Calculated properties

- α-quartz SiO2(0001) surface with 9.7 F atoms/nm², etch step (*O)SiF3 + HCl(g) → *OH + SiClF3(g) (HCl breaking the last Si-O back bond; once the site has reacted with 1 HF), simulation box with 1.44 nm² in-plane area: HSE06-D3(BJ)//r2SCAN+rVV10 with a CCSD(T) cluster correction (remark: not checked against measurements) adsorption energy of the pre-reaction complex (negative if exothermic) -0.20 eV, energy of the separated products relative to the separated reactants 0.48 eV, relative energy of the adsorbed product state (separated reactants = 0) 0.07 eV, desorption energy E_des of the volatile product 0.42 eV
- Cl-covered Si0.5Ge0.5(100) surface (2×1, 1 Cl on each dimer atom), etch step (*Ge)2(*GeCl)SiCl + HCl(g) → (*Ge)(*GeCl)SiCl2 + *GeH (HCl breaking the Si-Ge back bond), Si site with initial bond lengths Si-Cl 2.04 Å and Si-Ge 2.38, 2.39, 2.46 Å, breaking the 2.38 Å bond, 1.22 nm² cell: HSE06-D3(BJ)//r2SCAN+rVV10 (remark: not checked against measurements; one random arrangement of the alloy) adsorption energy of the pre-reaction complex (negative if exothermic) -0.17 eV, energy of reaction (infinitely separated reactants to product) 0.34 eV, ΔE_r for the best of the sites examined (separated reactants to product) 0.15 eV
- Si(111), with one H on each top Si atom, etch step (*Si)3SiH + H2O(g) → (*Si)3Si(OH) + H2(g) (H2O replacing H), 1.15 nm² cell: ωB97M-V//r2SCAN+rVV10 with a CCSD(T) cluster correction (remark: not checked against measurements) adsorption energy of the unreacted molecule (negative = exothermic) -0.11 eV, net reaction energy including product desorption, relative to the separated reactants -0.53 eV, reaction energy with products still adsorbed, relative to the separated reactants -0.57 eV, desorption energy of the volatile product 0.05 eV
- 4H-SiC(0001), with one H on each top Si atom, etch step (*C)3SiH + HF(g) → (*C)2SiHF + *CH (HF breaking the Si-C back bond), 0.98 nm² cell: HSE06-D3(BJ)//r2SCAN+rVV10 with a ωB97M-V cluster correction (remark: not checked against measurements; on the hexagonally stacked one of this polytype's two terraces) adsorption energy of the pre-reaction complex (negative if exothermic) -0.09 eV, energy of reaction (infinitely separated reactants to product) 0.55 eV